{"formula": "vanadium(III) nitride (VN)", "sg": "#194", "case": "-0.5% biaxial strain in the (0001) plane", "xc": "GFN1-xTB (tight binding)", "energy relative to the unstrained structure [meV per atom]": -0.294, "mean in-plane stress (negative in compression) [GPa]": -1.678}
{"formula": "Al2CuRh", "sg": "#99", "case": "-2% biaxial strain in the (001) plane", "xc": "PET-MAD-S 1.6 (machine-learned potential)", "energy relative to the unstrained structure [meV per atom]": 7.001, "mean in-plane stress (negative in compression) [GPa]": -4.115}
{"formula": "Ta2Al3C4", "sg": "P63/mmc", "case": "+2% biaxial strain in the (11-20) plane, other dimensions held", "xc": "MACE-MPA-0 (machine-learned potential)", "energy relative to the unstrained structure [meV per atom]": 13.88, "mean in-plane stress (negative in compression) [GPa]": 9.334}
{"formula": "GeSi7", "sg": "#25", "case": "+4.5% shear strain between [100] and [010]", "xc": "PET-OMAD-S (machine-learned potential)", "energy relative to the unstrained structure [meV per atom]": 4.606, "shear stress [GPa]": 1.602}